Simulation summary

Crystal; Space group; System; Method; Remark; Result
Pd7In; -; (100) film, about 8 Å thick, with Mg for the outermost In; GGA-PBEsol; -; work function 4.92 eV
Cu₂Rh₅Mn; I4/mmm; neutral Rh antisite on the Mn site (Rh_Mn), relative to the pure elements, supercell of 32 atoms; AM05; doubtful: it includes the strain energy of another functional's geometry; formation energy 0.29 eV